compound, space group, theory, "optical dielectric constant (real part, 633 nm)", "optical dielectric constant (imaginary part, 633 nm)"
Mg-Ag-Ga compound Mg3Ag4Ga, I4/mmm, r2SCAN, -9.0, 24
magnesium nickel germanide MgNiGe2, P4/nmm, r2SCAN, 6.7, 18